DFT results

According to r2SCAN meta-GGA, monoclinic Zr8N3O2(1 1 0) surface (C2/m) (t_film = 11.0 Å) has a density of electronic states g(E) within roughly 0.2 eV on either side of the Fermi level of 0.586 states/eV per atom.

According to HSEsol, the (010) surface of SrSn2Te3 (Immm) (9.6 Å film) has a calculated band gap E_g of 1.12 eV.

According to evGW0@r²SCAN, monoclinic Al5GaP5As (Pm) has a calculated largest spacing between adjacent energy levels near the Fermi level of 2.280 eV and a calculated energy gap between occupied and unoccupied states of 2.280 eV.

At the DFT (PBEsol) level, the V_Ni^× defect (next to 4 Au, 4 In and 3 Ni) in trigonal In2AuNi2 (P3m1) (30-atom supercell, referenced to the pure elements) shows a ΔE_f of 0.58 eV.

At the HLE17 level, cubic IrRaNaH6(1 1 0) surface (F-43m) (t_film = 8.4 Å) (remark: doubtful: the cells may differ in a second way, such as a distortion that only some of them made, so their differences needn't come from the stated change) shows an EA of 1.93 eV.

According to DFT (PBEsol), the V_Pt^× defect in tetragonal Cu2PtRh (P4/mmm) (32-atom supercell, referenced to the pure elements) has a ΔE_f of 1.74 eV.

At the HSE06 hybrid DFT level, Hf2ZrNi4Ge2Si2 (Imm2) shows a heat of formation of -0.85 eV per atom.

According to HSE06 hybrid DFT, a (100) film of CdK2GeSe4 (around 8 Å in thickness, indices relative to the ordered structure's axes, outermost Se exchanged for Te) has an EA of 3.42 eV.

According to TM, Cd substituting for Ga in Ta4ZnGaC2 (P-6m2) (1 in 4) has a density of electronic states g(E) within roughly 0.4 eV on either side of the Fermi level of 0.350 states/eV per atom.

At the HISS level, orthorhombic Pd3Ge (Pnma) shows a density of electronic states g(E) within roughly 0.4 eV on either side of the Fermi level of 0.201 states/eV per atom.

According to r²SCAN+rVV10, tetragonal AuBa2 (I4/mcm) has a density of electronic states g(E) within roughly 0.2 eV on either side of the Fermi level of 0.939 states/eV per atom.

According to optB88-vdW, monoclinic RbGeF2Cl(0 1 0) surface (P21/m) (t_film = 12.0 Å) has an EA of 2.34 eV.

According to PBEsol+D3, the V_Zn^× defect in cubic ZnHg3S4 (P-43m) (32-atom supercell, referenced to the pure elements) (remark: doubtful: it includes the strain energy of another functional's geometry) has a ΔE_f of 3.69 eV.

According to r2SCAN meta-GGA, the Se_P defect in monoclinic Zn3PBrI2 (Pm) (substituted fraction x = 1/4) has a substitution energy E_sub of 0.81 eV.

According to r2SCAN meta-GGA, the Pb_Ge defect in Heusler Co2FeGe (Fm-3m) (doped with 25% lead) has a density of electronic states g(E) within roughly 0.4 eV on either side of the Fermi level of 0.309 states/eV per atom, a net spin magnetisation per cell of 24 μB and a largest single-site spin moment (m_max) of 3.144 μB.

At the HSE06 hybrid DFT level, the V_Si^× defect (site 2 of 5) in monoclinic SnSi5N8 (Pm) (supercell of 28 atoms) shows an average outward breathing displacement of the defect's nearest neighbours of -0.045 Å and a maximum host-atom displacement of 1.503 Å.

According to DFT (PBEsol), tetragonal In4ZrSc5(1 1 0) surface (P4/mmm) (t_film = 9.3 Å) has a calculated band gap E_g of 0.00 eV.

According to PET-OMat-S (machine-learned potential), the Ga_Cd defect in chalcopyrite cadmium silicon diarsenide (substituted fraction x = 1/10) has a substitution energy E_sub of 0.21 eV.

According to DFT (PBEsol), cubic PbRhTiLi (F-43m) has an atomic volume of 15.8 A^3/atom.

According to r2SCAN meta-GGA, corundum-type dititanium trioxide has a lattice constant a of 5.095 Å and a c of 13.77 Å. As measured, it has a = 5.149, c = 13.642 Å (corundum, 298 K).

At the TM level, monoclinic NbTe3 (P21/m) (remark: doubtful: it includes the strain energy of another functional's geometry) shows a heat of formation of -0.39 eV per atom.

According to HSE06 hybrid DFT, Pb substituting for In in HfPdIn (P31m) (1 in 9) has a density of electronic states g(E) within roughly 0.4 eV on either side of the Fermi level of 0.358 states/eV per atom.

According to PET-OMat-S+D3(BJ) (machine-learned potential), a sheet of rhombohedral YHBrI (R3m) (thickness of 3 layers) has an energy of cleavage of 0.28 J/m^2.

According to HSE06 hybrid DFT, tetragonal Y4AsTe3(1 0 0) surface (I4/mmm) (t_film = 15.0 Å) has a density of electronic states g(E) within roughly 0.2 eV on either side of the Fermi level of 0.380 states/eV per atom.

At the PBEsol+SOC level, the (0 0 1) face of cubic neptunium dodecaboride (NpB12) (Fm-3m) (t_film = 3.7 Å) shows a total magnetic moment per atom of 0.25 μB/atom.

According to DFT-LDA, tetragonal Mn2YB2(1 0 0) surface (I4/mmm) (t_film = 3.4 Å) has a workfunction of 2.73 eV.

At the DFT-LDA level, the Zn_Cd defect in monoclinic CdMg2Se2Te (Cm) (substituted fraction x = 1/6) (remark: doubtful: it includes the strain energy of another functional's geometry) shows a substitution energy E_sub of 0.12 eV.

According to DFT (PBEsol), Cu substituting for Ga in hexagonal YGaO3 (P63cm) (1 in 6) has a substitution energy E_sub of 3.98 eV.

At the MACE-MPA-0 (machine-learned potential) level, tetragonal Ni2MgSi2(1 0 0) surface (I4/mmm) (t_film = 7.6 Å) shows an E_surf of 1.26 J/m^2.

At the DD-PBE0 level, the P_O defect in rhombohedral FeLiC2O6 (R-3) (substituted fraction x = 1/24) (remark: not the ground state; doubtful) shows a calculated largest spacing between adjacent energy levels near the Fermi level of 1.347 eV.

At the vdW-DF-cx level, tetragonal InY2La(1 0 0) surface (I-4m2) (t_film = 4.8 Å) shows a density of electronic states g(E) within roughly 0.2 eV on either side of the Fermi level of 1.600 states/eV per atom.

At the r2SCAN meta-GGA level, Sn substituting for Ga in LiZn2GaSe4 (I-42m) (1 in 4) (remark: doubtful) shows a net spin magnetisation per cell of 0.111 μB and a largest single-site spin moment (m_max) of 0.020 μB.